Simulation summary

crystal, symmetry, case, method, remark, substitution energy [eV]
trigonal NbTaHfC3, P-3m1, "Sc atom occupying a Hf lattice site, 1 out of 6", WC, doubtful: it includes the strain energy of another functional's geometry, 0.61
tetragonal AlNiCo2, I4/mmm, "Pd atom occupying a Ni lattice site, 1 out of 8", PET-OMat-S (machine-learned potential), -, 0.07
cubic MoTi, Pm-3m, "Ta atom occupying a Mo lattice site, 1 out of 16", MACE-MPA-0 (machine-learned potential), -, 0.32
SiC, P3m1, "N substituting for C (site 1 of 5), 1 in 20", PBE+D3(BJ), doubtful: it includes the strain energy of another functional's geometry, -0.54
soda niter (NaNO3), -, "Li atom occupying a Na lattice site, 1 out of 8", DFT-PBE, doubtful: it includes the strain energy of another functional's geometry, 0.03
HfSiC2, P1, "P substituting for C (site 6 of 8), 1 in 16", DFT-PBEsol, -, -0.30
monoclinic NbZr3Hf2N6, P2/m, "S atom occupying a N lattice site (next to 1 Hf, 1 Nb and 4 Zr), 1 out of 12", DFT-PBE, doubtful: it includes the strain energy of another functional's geometry, 2.56
monoclinic Ti3Hf3C2N4, Cm, "Zr atom occupying a Ti lattice site (next to 1 C and 5 N), 1 out of 9", DFT-r2SCAN, -, -0.01
HfSe2, -, "Sb atom occupying a Se lattice site in a sheet, in-plane εxx = εyy = -0.8%, 1/24 substitution", DFT (LDA), doubtful: it includes the strain energy of another functional's geometry, 2.59
Hf2CN, R-3m, "P substituting for C, 1 in 7", DFT-PBE, doubtful: it includes the strain energy of another functional's geometry, 1.61
LiTiO2, I41/amd, "Hf substituting for Ti, 1 in 8", SevenNet-l3i5 (machine-learned potential), -, -0.44
rhombohedral Al4CuIr, R-3m, "Ag atom occupying an Ir lattice site, 1 out of 4", DFT-r2SCAN, -, 2.29